At the DFT-PBEsol level, CaZrNi4Ge4 (C2/m) (+0.5% biaxial strain in the (100) plane) shows a longest distance from Ge to its first shell of neighbours of 2.462 Å and a strain normal to the (100) plane of -0.567 %. At the SevenNet-l3i5 (machine-learned potential) level, In4AsSb3 (P-4m2) (remark: without LO-TO splitting) shows a highest zone-center phonon frequency of 190 cm⁻¹. According to DFT-PBEsol, SnGe2SiO8 (Immm) has a volume of 9.7 Å³ per atom. According to PBEsol+U, titanium orthosilicate (P2) (remark: doubtful) has a mean electron effective mass of 6.79 electron masses. According to DFT-PBE, Ru2PtNiSi4 (Pm) has a formation energy of -0.63 eV per atom. At the DFT-PBE level, Cr4MoGe3 (I4/mcm) shows a formation energy of 0.04 eV per atom. According to RPBE, cadmium chromium selenide spinel (+2% strain applied along the [111] axis) has a net magnetic moment of 0.86 μB per atom. Measurements on unstrained CdCr2Se4 (spinel, Fd-3m) find a saturation moment per atom of 0.854 μB. According to DFT-PBEsol, CsMgF3 (Pm-3m) has a volume of 14.6 Å³ per atom. At the DFT (LDA) level, Hg2TeS (P-4m2) (in the Cd2TeS lattice) shows a theoretical band gap of 0.00 eV. According to DFT (LDA), SrAl2HfO6 (R32) (remark: doubtful: it includes the strain energy of another functional's geometry) has a formation energy of -3.54 eV per atom. According to DFT-PBE, Mo3Co3Ge2Si (P-6) (remark: doubtful: it includes the strain energy of another functional's geometry) has a formation energy of -0.20 eV per atom. At the MACE-MPA-0 (machine-learned potential) level, La2PbHfO6 (P4/mmm) shows a volume of 15.6 Å³ per atom. At the PBE+D3(BJ) level, In3GaTe2Se2 (P3m1) (+1.6% axial strain along [11-20] at fixed cross-section) shows a mean distance to the nearest neighbour of 2.713 Å, a shortest distance from Se to its first shell of neighbours of 2.587 Å and a longest distance from Se to its first shell of neighbours of 2.691 Å. According to DFT (r2SCAN), HfV5CN5 (P3m1) (-2.4% isotropic strain within the (0001) plane) has a lattice constant a of 2.779 Å, a lattice constant c of 16.15 Å, a density of 7.917 g/cm³, a mean distance to the nearest neighbour of 2.068 Å, a shortest distance from V to its first shell of neighbours of 2.032 Å and a longest distance from V to its first shell of neighbours of 2.087 Å. At the HSE06@PBE level, La8N4S3Se3 (Pm) shows a theoretical smallest direct gap of 2.428 eV. According to GFN1-xTB (tight binding), Al8P5As3 (Pm) has a volume of 21.4 Å³ per atom.